First-principles data

Compound  Theory  Remark  Result
amorphous In85Ge15 oxide  r²SCAN+rVV10  a learned potential made the glass; this method failed its lab check; its conductivities tend to be low  vibrational thermal conductivity at 600 K in the Allen–Feldman model 0.830 W m-1 K-1
SiO$_{2}$-MgO-Al$_{2}$O$_{3}$ glass (molar ratio 47.7:36:16.3)  r²SCAN+rVV10  a learned potential made the glass; this method failed its lab check; its conductivities tend to be low  vibrational thermal conductivity at 100 K in the Allen–Feldman model 0.511 W m-1 K-1; vibrational thermal conductivity at 150 K in the Allen–Feldman model 0.754 W m-1 K-1; vibrational thermal conductivity at 200 K in the Allen–Feldman model 0.924 W m-1 K-1; vibrational thermal conductivity at 250 K in the Allen–Feldman model 1.04 W m-1 K-1; vibrational thermal conductivity at 400 K in the Allen–Feldman model 1.24 W m-1 K-1; vibrational thermal conductivity at 500 K in the Allen–Feldman model 1.30 W m-1 K-1